Simulation summary

wurtz-stannite Cu$_{2}$CdSiSe$_{4}$, tin at the selenium position (site 2 of 3), 1 out of 16 by GGA-PBEsol -> ΔE$_{sub}$ 2.18 eV
AgIn3Sn2S8 in R3m by HSE (remark: doubtful: the average over energy may be far from the value at the Fermi level itself, and can even change the other way) -> density of states N(E) averaged over approximately E$_{F}$ ± 0.4 eV 0.042 states/eV per atom
α-titanium trichloride by DFT-LDA -> density of states N(E) averaged over approximately E$_{F}$ ± 0.2 eV 0.660 states/eV per atom, spin polarization near the Fermi level 98.69 %, maximum site-projected spin moment 0.900 Bohr magnetons
HfZr$_{3}$VN$_{5}$ in I4mm by GGA-PBEsol (remark: not the ground state) -> bulk modulus B 257 GPa
Sr$_{2}$Ni$_{3}$ in Immm by PET-OMat-S (machine-learned potential) -> bulk modulus B 51 GPa
nickel (Ni), (110) surface, 12.2 Å thick film by r²SCAN -> magnetic moment 0.72 μB/atom
Zn3Al2Te6 in R3 by PET-OMat-S (machine-learned potential) -> C44 16.21 GPa, Poisson's ratio (Voigt–Reuss–Hill average) 0.242, isotropic aggregate V$_{P}$ 3.311 km/s, isotropic aggregate V$_{S}$ 1.931 km/s, θ$_{D}$ from elastic constants 202.5 K
Au7Ag6 in R-3m, (10-11) surface, 9.3 Å film by HSE -> theoretical E$_{gap}$ 0.00 eV
CaCu$_{2}$In in Pmma by HSE -> density of states N(E) averaged over approximately E$_{F}$ ± 0.2 eV 0.333 states/eV per atom
W$_{2}$Se$_{3}$Te in P3m1 by DFT-LDA -> theoretical maximum gap around the Fermi energy 0.585 eV, theoretical ε(lowest unoccupied) − ε(highest occupied) 0.585 eV
Pt$_{2}$ZnGe$_{2}$ (10-10) in P-3m1, 11.2 Å thick film by DFT-LDA -> vacuum work function 5.06 eV
YIrSi in Pnma, (010) surface, 8.4 Å film by DFT-LDA (remark: doubtful: it includes the strain energy of another functional's geometry) -> surface energy σ 2.08 J/m2
double perovskite La$_{2}$FeCoO$_{6}$ in R-3 by PET-OMat-S+D3(BJ) (machine-learned potential) -> volume 11.5 Å³/atom
Ga$_{2}$PbBr$_{6}$ in R3, neutral lead antisite on the gallium site (site 1 of 2), 36-atom cell, chemical potentials of the pure elements by DFT-LDA (remark: doubtful: it includes the strain energy of another functional's geometry) -> E$_{f}$ 0.74 eV
Cs$_{2}$Zn$_{2}$STe$_{2}$ (110) in C2/m, 4.1 Å thick film by GGA-PBEsol -> surface energy σ 0.19 J/m2
YFBr2, I substituting for Br in a sheet, 1 in 18 by GGA-PBEsol -> CBM depth below vacuum 3.73 eV
SrHN (010) in Pnma, 7.8 Å thick film by HSE -> theoretical E$_{gap}$ 2.19 eV
Mn$_{5}$Ga$_{6}$ (001) in Immm, 5.9 Å thick film by r²SCAN (remark: doubtful) -> spin polarization near the Fermi level -44.18 %
URuSn in P31m, neutral vacant tin site, 27-atom simulation cell by PBEsol+D3(BJ)-ATM -> density of states N(E) averaged over approximately E$_{F}$ ± 0.4 eV 1.918 states/eV per atom, spin polarization near the Fermi level 51.62 %, total spin magnetic moment of the cell 11.67 Bohr magnetons, maximum site-projected spin moment 1.510 Bohr magnetons
BaOsFeO$_{6}$ in P312, neutral iron self-interstitial, 27-atom simulation cell by GGA-PBEsol -> density of states N(E) averaged over approximately E$_{F}$ ± 0.4 eV 0.527 states/eV per atom, spin polarization near the Fermi level -47.55 %, total spin magnetic moment of the cell 3.998 Bohr magnetons, maximum site-projected spin moment 1.194 Bohr magnetons
CaIrAl$_{5}$Ga in P4mm by DFT-LDA -> density of states N(E) averaged over approximately E$_{F}$ ± 0.4 eV 0.345 states/eV per atom
SrAuSi in P6$_{3}$/mmc, neutral silicon antisite on the gold site, 24-atom cell, chemical potentials of the pure elements by DFT-LDA (remark: doubtful: it includes the strain energy of another functional's geometry) -> E$_{f}$ 0.02 eV
Ca$_{3}$RuO$_{6}$ in R-3, nitrogen at the oxygen position (site 2 of 2), 1 out of 24 by HSE -> theoretical ε(lowest unoccupied) − ε(highest occupied) 1.014 eV, total spin magnetic moment of the cell 7 Bohr magnetons, maximum site-projected spin moment 1.441 Bohr magnetons
Pd3AuBi2Sb6 in R-3, (0001) surface, 11.1 Å film by HSE -> vacuum work function 4.24 eV